[DFT (r2SCAN)] Sc5Te8 (C2/m): E_form = -1.4 eV/atom